Simulation summary

Crystal & Case & Method & Remark & Initial-state contribution to the O 1s binding energy shift from the average over O atoms in the defect-free film [eV] & Initial-state oxygen 1s core-electron binding energy minus that of the same atom without the defect [eV] \\
\hline
amorphous InGaZnO$_4$ & O atom (bonded to 1 In, 1 Ga and 1 Zn; 3.60 Å from the defect) at interstitial H (charge -1; as a hydroxyl; nearest metals Zn at 2.3 Å, Ga at 2.5 Å, Zn at 2.8 Å, Ga at 2.9 Å and Ga at 3.2 Å) & r²SCAN & not checked against measurements; a learned potential made the glass; it may ionize in a larger cell; metals trap two of the electrons, and in HSE06 such forms are almost never as stable as charge +1; includes a lasting rearrangement of the glass; without the cell's charged background, about 0.2 eV higher per unit of positive charge; with the core hole its sign may differ & -0.18 & -0.19 \\